Computed values

Task: estimate the DFT-PBEsol result for rhombohedral Ga5InBN7 (No. 160) (remark: without LO-TO splitting).
Answer: highest optical phonon frequency at Γ 1112 cm^-1

Q: What does PET-OMat-S (machine-learned potential) give for orthorhombic PdMnFe2 (No. 65) (remark: not the ground state; without LO-TO splitting)?
A: The highest optical phonon frequency at Γ is 268 cm^-1.

Task: estimate the HSE06+D3(BJ) result for monoclinic SbNTe (No. 14) ((001)-plane biaxial strain: +3%, cell clamped out of plane) (remark: doubtful: the cell isn't fully relaxed; without LO-TO splitting).
Answer: highest optical phonon frequency at Γ 2448 cm^-1

Q: What does DFT-r2SCAN give for rhombohedral GaIn4P2Sb3 (No. 160) (remark: without LO-TO splitting)?
A: The highest optical phonon frequency at Γ is 336 cm^-1.

Task: estimate the Stillinger-Weber (force field) result for rhombohedral Zn4SSe2Te (No. 160) (remark: without LO-TO splitting).
Answer: highest optical phonon frequency at Γ 424 cm^-1

Task: estimate the DFT-PBEsol result for monoclinic TaNSe (No. 12) (remark: without LO-TO splitting).
Answer: highest optical phonon frequency at Γ 832 cm^-1

Q: What does SevenNet-l3i5+D3(BJ) (machine-learned potential) give for Cd3Hg2S5 (R3m) (-2% uniaxial strain along [0001]) (remark: without LO-TO splitting)?
A: The highest optical phonon frequency at Γ is 288 cm^-1.

Q: What does DFT-PBEsol give for CuSnBi (P63mc) (remark: without LO-TO splitting)?
A: The highest optical phonon frequency at Γ is 173 cm^-1.